With rev-vdW-DF2, we obtain for WHfS4 in P-6m2 (+0.8% biaxial strain in the (0001) plane) a ΔE vs. the undeformed cell of 1.713 meV/atom and a half-trace of the in-plane stress tensor (compression negative) of 1.863 GPa.
With PET-MAD-S 1.6 (machine-learned potential), we obtain for trigonal ordered Mg2Ge0.5Si0.5O4 in P3m1 (+1.6% uniaxial strain along [0001]) a ΔE vs. the undeformed cell of 2.634 meV/atom and a stress along the uniaxial loading direction (positive for tension) of 4.950 GPa.
Calculations on monoclinic In2GaAl3P6 in Cm (+1% uniaxial strain along [010]) with GFN1-xTB (tight binding) yield a ΔE vs. the undeformed cell of 0.622 meV/atom and a stress along the uniaxial loading direction (positive for tension) of 0.848 GPa.
With DFT-PBE, we obtain for monoclinic PbCdTe2 in C2/m (-1% biaxial strain in the (001) plane) a ΔE vs. the undeformed cell of 1.587 meV/atom and a half-trace of the in-plane stress tensor (compression negative) of -0.754 GPa.
With PET-OMAD-S (machine-learned potential), we obtain for δ-titanium nitride (-4.5% biaxial strain in the (001) plane, other dimensions held) a ΔE vs. the undeformed cell of 95.18 meV/atom and a half-trace of the in-plane stress tensor (compression negative) of -41.92 GPa.
With rigid-ion Morse (force field), we obtain for tetragonal Ba2TiSi2O8 in P4bm (+4.5% biaxial strain in the (001) plane, other dimensions held) a ΔE vs. the undeformed cell of 51.74 meV/atom and a half-trace of the in-plane stress tensor (compression negative) of 11.17 GPa.
Calculations on orthorhombic KBiHf2O6 in Amm2 (+3% biaxial strain in the (001) plane) with DFT-PBE (remark: doubtful) yield a ΔE vs. the undeformed cell of 21.69 meV/atom.
With PET-OMat-S+D3(BJ) (machine-learned potential), we obtain for rhombohedral ordered Ge2.5Si0.5N4 in R-3m (+3% biaxial strain in the (0001) plane, other dimensions held) a ΔE vs. the undeformed cell of 30.49 meV/atom and a half-trace of the in-plane stress tensor (compression negative) of 15.55 GPa.